Calculated properties

At the vdW-DF2 level, ZnY2GeN4 (I-42m) (remark: without LO-TO splitting) shows a highest Γ-point phonon frequency of 606 1/cm.
At the PBEsol level, KIrS2 (P-3m1) shows a theoretical band gap of 1.20 eV.
At the HSE06 level, Na2CdGeSe3Te (Cm, No. 8) (in the unit cell of Ag2CdGeSe3Te) shows a theoretical minimum direct band gap of 1.840 eV.
At the HSE06 level, ordered W0.75Mo0.25O3 (Cm, No. 8) shows a theoretical minimum direct band gap of 2.243 eV.
According to PBEsol, La4PtSeS2 (P2/m, No. 10) has an average DOS within approximately ±0.4 eV of the Fermi level of 0.642 states/eV per atom.
According to PET-MAD-S 1.6+D3(BJ) (machine-learned potential), GaAl3BAs5 (R3m) (R3m order with 21% unlike pairs) has a G_VRH of 47.04 GPa, an E_VRH of 117.5 GPa, a C11 of 140.8 GPa, a C12 of 46.00 GPa, a C13 of 38.45 GPa and a C33 of 176.4 GPa.
At the HSE06 level, SrLiBi (P-6m2) shows a lowest zone-centre optic mode frequency (negative when imaginary) of 76.89 1/cm.
At the HSE06 level, Fe4CoSe8 (C2/m, No. 12) shows a net magnetization of 1.00 μ_B/atom.
According to r2SCAN+SOC, La4SnPTe2 (P2/m, No. 10) has an enthalpy of formation of -1.65 eV atom⁻¹.
At the PBEsol+SOC level, Mn4HgGaC2 (P-6m2, No. 187) shows an average DOS within approximately ±0.2 eV of the Fermi level of 0.567 states/eV per atom, a maximum local spin moment of 2.348 μB and a highest atom-resolved orbital moment mL in absolute value of 0.019 μB.
According to r2SCAN, Ba8Sn3GeP8 (P1) (-2.4% biaxial strain in the (001) plane) has an electron band mass of 0.55 m_0.
According to PBEsol, TiNbO4 (I-4m2) has an enthalpy of formation of -2.88 eV atom⁻¹.